bare Ru(0001) as against amorphous SiO$_{2}$ with 4.1 × 10¹⁴ OH/cm², initial uptake of RuO4 after the inhibitor acetic acid (100 Pa; a full layer wherever it stays), partial pressure of the precursor: 10 Pa
functional: transition-state theory on r2SCAN+rVV10 (no better than guessing on published processes)
remark: this method missed its lab check on sticking probabilities; first steps on ideal surfaces, not a film's selectivity; one patch of a glass that a learned potential made; the limits are for a further step that takes 1 s or no time; the slab has a lower form; this approach missed its lab check on selectivity; uptake on Ru(0001) is rough
lower limit of log10 of the uptake-rate ratio Ru(0001)/SiO$_{2}$ at 150 °C: 6.1
lower limit of log10 of the uptake-rate ratio Ru(0001)/SiO$_{2}$ at 250 °C: 4.7
upper estimate of log10 of the uptake rate on Ru(0001) relative to SiO$_{2}$ at 150 °C: 13.3
upper estimate of log10 of the uptake rate on Ru(0001) relative to SiO$_{2}$ at 250 °C: 9.9